First-principles data

With HSE06 on r2SCAN geometries, we obtain for an O atom (bonded to 2 In and 1 Zn; 3.50 Å from the defect) at interstitial H (charge +1; as a hydroxyl; nearest metals Ga at 2.3 Å, Zn at 2.6 Å, Zn at 2.8 Å, Ga at 3.3 Å and In at 3.5 Å) in low-density non-crystalline InGaZnO4 (mass density 5.24 g/cm³) (remark: such values missed their lab check; a learned potential made the glass) a NQCC C_Q for ¹⁷O of 5.37 MHz.